DFT results

PBE+D3(BJ) predicts that Ge (001) (film thickness: 7.1 Å, termination: H) (remark: doubtful: it includes the strain energy of another functional's geometry) has an E_surf with the bulk solid and H2 molecules as reference states of 0.724 J/m^2.